| crystal | space group | theory | minimum optical phonon frequency ω_min at the Γ point (imaginary modes negative) [1/cm] |
|---|---|---|---|
| trigonal Ga₃NPSb | P3m1 | DFT (PBEsol) | 44.62 |
| tetragonal strontium palladium ruthenium germanide SrPdRuGe₂ | I-4m2 | PET-MAD-S 1.6 (machine-learned potential) | 120.3 |
| trigonal cesium lead thallium bromide CsPbTlBr₆ | P312 | SevenNet-0 (machine-learned potential) | 33.29 |
| triclinic indium tin selenide InSnSe₃ | P-1 | DFT (PBEsol) | 29.69 |
| hexagonal HfCu₂Al intermetallic | P6₃/mmc | PET-OMat-S (machine-learned potential) | 96.01 |
| tetragonal platinum zinc silicide Pt₇ZnSi₂ | I4/mmm | DFT (PBEsol) | 57.85 |
| tetragonal Ca₃MgIn₄ intermetallic | P4/mmm | DFT (PBEsol) | 51.08 |
| tetragonal Ti₂Pd₂In intermetallic | P4/mbm | DFT (PBEsol) | 70.78 |
| orthorhombic Ba₂CdBi₂ intermetallic | Cmc2₁ | MACE-MPA-0 (machine-learned potential) | 32.00 |
| trigonal IrRhPd intermetallic | P-3m1 | PET-OMat-S (machine-learned potential) | 53.96 |
| monoclinic PtPd₄Bi intermetallic | C2/m | PET-MAD-S 1.6 (machine-learned potential) | 61.95 |
| Ti3Co2Au3 | P-62m | PET-OMat-S (machine-learned potential) | 84.61 |